Computed values

AgBrCl (space group Cm), sheet, 1 layer | r2SCAN+D3(BJ) | ΔHf: -0.4 eV/atom